r2SCAN meta-GGA predicts that an O atom (bonded to 2 In and 1 Ga; 2.49 Å from the defect) at an O vacancy holding one H (charge -1; as H on metal; the missing O was bonded to 1 In and 2 Ga; nearest metals Ga at 1.9 Å, In at 2.5 Å, Ga at 2.7 Å, In at 3.0 Å and In at 3.6 Å) in amorphous oxide with a metal composition of In:Ga:Zn = 1:2:1 (remark: such values missed their lab check; a learned potential made the glass; metals trap two of the electrons, and in HSE06 such forms are almost never as stable as charge +1; includes a lasting rearrangement of the glass) has a ¹⁷O quadrupolar coupling constant C_Q of 6.65 MHz and a quadrupolar asymmetry parameter η_Q of 0.28.

rev-vdW-DF2 predicts that pseudomorphic V on Rh(110) (remark: the same calculation in r2SCAN+rVV10 missed its lab check on wetting) has a ΔE_f (ML 1) per atom vs. unstrained bulk metal, negative for wetting of -0.69 eV, an energy cost per atom of growing monolayer 2 from strain-free bulk metal of 0.41 eV, an energy cost per atom of growing monolayer 3 from strain-free bulk metal of -0.26 eV, a Δγ = (E_ML/sub − E_sub − N E_bulk)/A of -1.07 J/m^2 and an energy change per atom on swapping the first monolayer with the substrate's outermost layer of -0.45 eV.

r2SCAN meta-GGA predicts that the point defect Ta_Al in Al7BN8 (Cm) (ordered alloy, Wyckoff position 4b, coordinated by 4 N at an average distance of 1.90 Å) (remark: the spin is unsure) has a Ta site-projected magnetic moment inside the PAW augmentation sphere, defect charge -1 of 0.46 Bohr magnetons and a Ta site-projected magnetic moment inside the PAW augmentation sphere, defect charge -3 of 0.45 Bohr magnetons.

transition-state theory on optB88-vdW//r²SCAN+rVV10 predicts that the reaction MoF6 → MoF5* + F* at a full inhibitor layer of butylphosphonic acid (bound by BuPO3H2 + OH* → PC4H10O3* + H2O; 5.4 per nm²) on a-Al2O3 with a surface OH coverage of 7.2 per nm² (1.11 nm² supercell, gas pressure 10 Pa) (remark: not checked against measurements; from a constrained structure, not a true saddle; one patch of a glass that a learned potential made; the reference layer relaxed to a lower form; the slab has a lower form; with estimated vibrations) has a log10 of the forward rate constant from the adsorbed state (s⁻¹) at 400 °C of -34.6.

RPBE on r²SCAN geometries predicts that slip by 1/2[110] on (001) in NbC (Fm-3m) (remark: not checked against measurements) has a γ_usf with in-plane atomic positions held fixed and relaxation along the plane normal of 2079 mJ/m².

RPBE on rescaled r²SCAN geometries gives a free-standing 0.86 nm diameter [010] nanowire of PtSi (Pnma) (14 atoms per unit cell, composition Pt7Si7, T = 300 K, transport along the wire axis) (remark: not checked against measurements; partly reconstructed from the ideal cut) a conductance in the ballistic limit of 3.13 G₀, a Sharvin conductance per unit area of 0.405 ×10¹⁵ S/m², a ballistic conductance per unit area relative to bulk of 0.953 and a conductivity ratio σ/σ_bulk assuming equal, constant relaxation times of 0.549.

rev-vdW-DF2 predicts that Rh(211) with adsorbed CC(O)O has a q_ads (Bader) of -0.86 e, a ΔWF on adsorption, 1.07 nm² per adsorbate of 0.66 eV and a highest unscaled harmonic adsorbate frequency ω_max of 1691 cm-1.

BEEF-vdW on rescaled rev-vdW-DF2 geometries gives the I_Si defect in the terminating Si plane of the C54 TiSi2(111) surface (c > b > a cell setting, I does not stay on the site when relaxed) (remark: the same calculation in rev-vdW-DF2 missed its lab check on pure metals; the clean surface is partly reconstructed) a substitution energy of I for Si (I referenced to gas-phase HI minus ½ H2, Si to solid Si) of -1.42 eV and a solute segregation energy (zero at the corresponding site 4.4 Å deep, negative where this site is more stable) of -4.35 eV.

ωB97M-V//ωB97X-D3(BJ) gives the gas-phase dissociation WF5(NEtMe) → WF5 + NEtMe (remark: not checked against measurements) an energy required to break the bond at T = 0 K of 2.94 eV.

ωB97X-D3(BJ) predicts that the protonolysis reaction In(CH3)3(g) + N2H4(g) → In(NH2NH)(CH3)2(g) + CH4(g) has an entropy of activation at 298 K and 1 bar (singlet pathway, from separated reactants) of -159.2 J/(mol K) and a zero-point energy of the singlet transition state relative to the separated reactants of -7.5 kJ mol⁻¹.

r2SCAN meta-GGA gives β-Ga2O3 (C2/m) with Ce on 8.33% of the Ga sites (3.2×10²¹ cm⁻³) (periodic array of neutral dopants, site beside 6 O, at the undoped r2SCAN lattice, no spin-orbit coupling) (remark: not checked against measurements; dopant states pin the Fermi level, so the carrier count is an estimate) a doping-induced shift of the lowest level of the split valence band edge (minority spin) of -0.115 eV, a spectral weight of the lowest sublevel of the split VB edge for minority spin of 24 %, a doping-induced shift of the second-lowest level of the split valence band edge (minority spin) of -0.066 eV and a host VBM character of the second-lowest VBM-derived minority-spin level of 55 %.

GGA-PBEsol gives the band of the rock of NH2 bonded to Si (the lower in wavenumber of 2 such; one mode per cell) at the reacting site after the step N-MoF5* + N2H4 → N-MoF4(NHNH2)* + HF (earlier: MoF6 binds at N-H and loses F as HF; one surface proton had also moved) on β-Si3N4(0001) with 6.0 NH2 and 6.0 NH per nm² (1.5 nm² cell) (remark: not checked against measurements; the product may have lower forms; less sure, as it couples to atoms that were held) an integrated IR absorption intensity per cell, polarised along the surface normal of 0.4 km/mol.

optB88-vdW//rev-vdW-DF2 gives CH2CHNCH2 adsorbed on the Si-terminated NiSi2(111) surface (remark: the same calculation in rev-vdW-DF2 missed its lab check on binding energies) a Gibbs adsorption energy within the harmonic approximation at 200 °C and 10 Pa of -0.53 eV, a Gibbs adsorption energy within the harmonic approximation at 300 °C and 10 Pa of -0.24 eV and a Gibbs adsorption energy within the harmonic approximation at 400 °C and 10 Pa of 0.05 eV.

r²SCAN+rVV10//rev-vdW-DF2 predicts that Si2H6 on Ir(111) with 7.8 preadsorbed Si atoms per nm² (surface cell area 1.03 nm²) (remark: the same calculation in rev-vdW-DF2 missed its lab check on clean surfaces) has an E_ad (negative = bound) of -0.36 eV.

HSE06 on r²SCAN+rVV10 geometries predicts that GaN:Y (8.33 cat%), layered hexagonal structure with the layers fixed flat (lattice-matched in plane to wurtzite (0001), biaxially strained by -3%, one SQS supercell (Ga44Y4N48)) (remark: this method missed its lab check) has a theoretical VBM–CBM gap (counting any defect levels) of 2.84 eV.

DD-r²SCAN predicts that a nearest-neighbor V_N–Sn_Ga pair in α-GaN (total spin moment of 0 μB in the +2 charge state and 1 μB in the +1 charge state) (remark: such values missed their lab check) has an emission FWHM at 0 K for hole capture in charge state +1 of 0.39 eV.

r2SCAN meta-GGA gives N_O in amorphous In-Zn oxide (In:Zn = 1:3) (where the host O atom was bonded to In at 2.08, 2.11 and 2.35 Å and to Zn at 2.15 Å) (remark: a learned potential made the glass; not checked against measurements, and a related check on crystals missed; one site in one model) an incorporation energy of ½N2 into the O vacancy (initial charge 0, final charge -1, Fermi energy at the CBM, negative if exothermic) of 1.60 eV and an incorporation energy of ½N2 into the O vacancy (initial charge +2, final charge -1, Fermi energy at the CBM, negative if exothermic) of 2.56 eV.

rev-vdW-DF2 predicts that an adlayer of tmeda on Si-terminated CoSi2(111) (1.49 nm² cell, tmeda: tetramethylethylenediamine) has a WF at 0.7 per nm² of 3.58 eV, a mean Bader partial charge summed over each adsorbate, at 0.7 adsorbates per square nanometer of 0.01 e, a WF at 1.3 per nm² of 2.79 eV, a mean Bader partial charge summed over each adsorbate, at 1.3 adsorbates per square nanometer of -0.02 e, a WF at 2.7 per nm² of 2.54 eV and a mean Bader partial charge summed over each adsorbate, at 2.7 adsorbates per square nanometer of -0.05 e.

r²SCAN-D4//ωB97X-D3(BJ) predicts that the gas-phase ion-pair formation e⁻ + Si(SiH3)F → SiF⁺ + SiH3⁻ + e⁻ (remark: not checked against measurements) has a thermodynamic energy threshold E_thr at 0 K of 8.53 eV.

ωB97M-V/C-PCM//B3LYP-D4 predicts that the aqueous cleavage of the Si-F bond of Si(OH)3-F by water (helped by HF) (3 further explicit waters, etchant at 1 mol/L, associative path) (remark: this method missed its lab check) has a Gibbs free energy of association of the separated reactants into the reactant complex at 25 °C of 21.0 kJ mol⁻¹, a ΔG(separated reactants → TS1) for Si-O formation with 3 H transfers at 25 °C of 70.0 kJ mol⁻¹, a ΔG(INT) vs. separated reactants (adduct, 25 °C) of 58.6 kJ mol⁻¹, a Gibbs free energy ΔG at 25 °C of the second transition state, in which the Si–F bond breaks and H is transferred, referenced to infinitely separated reactants of 85.2 kJ mol⁻¹ and a Gibbs free energy of the product complex relative to the separated reactants at 25 °C of 41.8 kJ mol⁻¹.

B2GP-PLYP-D3(BJ)//ωB97X-D3(BJ) predicts that the gas-phase dissociative electron attachment e⁻ + Al(iPr)Cl → AlCl⁻ + iPr (remark: not checked against measurements) has a thermodynamic energy threshold E_thr at 0 K of 0.97 eV.

r²SCAN+rVV10 gives the non-polar Pbcn phase of HfO2 with 9.38% of the cations replaced by Ba and 4.69% of the O sites vacant for charge compensation (unstressed, disorder represented by a single Hf29Ba3O61 quasirandom cell) (remark: not checked against measurements) a smallest pseudocubic lattice constant of 5.053 Å, a second-longest pseudocubic lattice parameter of 5.170 Å and a long-axis lattice parameter of the pseudocubic cell of 5.448 Å.

rev-vdW-DF2//r²SCAN+rVV10 predicts that NF3 adsorbed on hydroxylated anatase TiO2(001), with 4.7 terminal OH per nm² (coverage 0.78 per nm², intact) (remark: not checked against measurements; the real surface's reconstruction is left out; at best metastable, as a reacted form is lower in r2SCAN+rVV10) has an energy of adsorption, negative when adsorption is favorable of -0.18 eV.

GGA-PBEsol gives the band of the symmetric Si-Cl stretch of Cl bonded to Si (mixed with the symmetric Ge-Si stretch of Si bonded to two Cl and two Ge; one mode per cell) at the reacting site after the step SiCl2(g) → SiCl2* (at the two atoms of one dimer (bare Ge and bare Ge)) on otherwise H-covered Si(001)-2×1 (2.4 nm² cell) (remark: the product may have lower forms) a mean length of the bonds involved in the stretch of 2.058 Å.